Simulation summary

densified amorphous SiO2, one HCl molecule, at one cell's bottleneck, in a ring of 11 Si and 11 O atoms, centred 1.39 Å from the nearest atom of the undisturbed glass, closest contact H to O 2.03 Å
functional: transition-state theory on r2SCAN+rVV10
remark: not checked against measurements; the glass is a bond-switching model; for the intact gas, which may also react with the glass; uncertain by an order of magnitude or more; a real film may be far more permeable
log10 of the permeability in mol/(m s Pa) (that cell's, dilute gas, 25 °C): -68.8
log10 of the permeability in mol/(m s Pa) (that cell's, dilute gas, 200 °C): -48.9
log10 of the permeability in mol/(m s Pa) (that cell's, dilute gas, 400 °C): -38.8
log10 of the permeability in mol/(m s Pa) (that cell's, dilute gas, 900 °C): -28.5